* near-interface Si dangling bond with three Si back-bonds at Al₂O₃/Si(001), 0.5 Å into the Si from interface 2, the lower (001) face of Si against Al2O3, total charge 0, reaction: Si-H → bare Si + H on a nearby anion: r2SCAN + harmonic transition-state theory (remark: one path at one site in one model; only H's modes are counted; no tunnelling; the same calculation in HSE06 missed its lab check) forward kinetic isotope effect, k_H/k_D, at 125 °C 2.3, forward kinetic isotope effect, k_H/k_D, at 400 °C 1.8, k_r,H/k_r,D at 125 °C 4.5, k_r,H/k_r,D at 400 °C 2.5
* an O vacancy near the interface of Al2O3 on cation-terminated In0.5Ga0.5As(001), 2.0 Å into the amorphous Al2O3 from interface 1, the upper cation-terminated (001) face of In0.5Ga0.5As against Al2O3, total charge +2, reaction: H in the O vacancy + H on a nearby anion → the vacancy + H2: r2SCAN + harmonic transition-state theory (remark: one path at one site in one model; only H's modes are counted; no tunnelling; not checked against measurements) forward kinetic isotope effect, k_H/k_D, at 125 °C 3.1, forward kinetic isotope effect, k_H/k_D, at 400 °C 2.0, k_r,H/k_r,D at 125 °C 1.3, k_r,H/k_r,D at 400 °C 1.5
* trivalent silicon defect (neighbors: 2 Ge + 1 Si) near the interface of Si-lattice-matched strained Si₀.₇₅Ge₀.₂₅(001) with a HfO₂-on-SiO₂ dielectric, 0.6 Å into the Si0.75Ge0.25 from interface 4, the lower (001) face of Si0.75Ge0.25 against SiO2, total charge 0, reaction: Si-H + H2O → Si-OH + H2: r2SCAN + harmonic transition-state theory (remark: one path at one site in one model; only H's modes are counted; no tunnelling; not checked against measurements) forward kinetic isotope effect, k_H/k_D, at 125 °C 3.9, forward kinetic isotope effect, k_H/k_D, at 400 °C 2.5, k_r,H/k_r,D at 125 °C 1.8, k_r,H/k_r,D at 400 °C 1.9
* regular near-interface Ge–Ge bond in GeO₂/Ge(001) model 2, 0.0 Å into the Ge from interface 1, total charge 0, reaction: Ge-Ge + H2O → Ge-OH + H-Ge: r2SCAN + harmonic transition-state theory (remark: one path at one site in one model; the bonds that change differ from those named; only H's modes are counted, with one too many at the saddle; no tunnelling; not checked against measurements) forward kinetic isotope effect, k_H/k_D, at 125 °C 3.0, forward kinetic isotope effect, k_H/k_D, at 400 °C 1.7, k_r,H/k_r,D at 125 °C 1.3, k_r,H/k_r,D at 400 °C 1.2
* Si dangling bond with two N and one O back bonds near the Si(001)/Si₄O₅N₂ interface, 1.9 Å into the amorphous Si4O5N2 from interface 1, total charge 0, reaction: Si-H + H2S → Si-SH + H2: r2SCAN + harmonic transition-state theory (remark: one path at one site in one model; an end point may not be fully relaxed; only H's modes are counted; no tunnelling; not checked against measurements) forward kinetic isotope effect, k_H/k_D, at 125 °C 2.5, forward kinetic isotope effect, k_H/k_D, at 400 °C 1.9
* regular near-interface Si–Si bond in SiO₂/Si(001) model 2, 1.9 Å into the Si from interface 1, total charge 0, reaction: Si-Si + HF → Si-F + H-Si: r2SCAN + harmonic transition-state theory (remark: one path at one site in one model; an end point may not be fully relaxed; the reactants have a lower arrangement; only H's modes are counted; no tunnelling; not checked against measurements) forward kinetic isotope effect, k_H/k_D, at 125 °C 3.9, forward kinetic isotope effect, k_H/k_D, at 400 °C 2.4
* In dangling bond with two P and one O back bonds near the interface between Al₂O₃ and In-terminated InP(001), 0.4 Å into the InP from interface 2, the lower cation-terminated (001) face of InP against Al2O3, total charge 0, reaction: In-H + H′2 → In-H′ + HH′: r2SCAN + harmonic transition-state theory (remark: one path at one site in one model; only H's modes are counted; no tunnelling; not checked against measurements) forward kinetic isotope effect, k_H/k_D, at 125 °C 2.1, forward kinetic isotope effect, k_H/k_D, at 400 °C 2.0
* near-interface V_N in a pseudomorphic Al₀.₂₅Ga₀.₇₅N/GaN(0001) heterostructure, 1.6 Å into the GaN from interface 1, the Ga face, (0001), of GaN against Al0.25Ga0.75N, total charge +2, reaction: H in the N vacancy → the vacancy + H on a nearby anion: r2SCAN + harmonic transition-state theory (remark: one path at one site in one model; only H's modes are counted; no tunnelling; not checked against measurements) forward kinetic isotope effect, k_H/k_D, at 125 °C 1.1, forward kinetic isotope effect, k_H/k_D, at 400 °C 1.3, k_r,H/k_r,D at 125 °C 4.0, k_r,H/k_r,D at 400 °C 2.4